Formula & Symmetry & Method & Energy above hull [meV/atom] & Cohesive energy [eV/atom] & Density [g/cm³] & Formation energy with spin-orbit coupling [eV/atom] \\
\hline
Mg2PaNpO8 & Cmmm & r2SCAN meta-GGA & 58 & 6.16 & 7.02 & -3.124 \\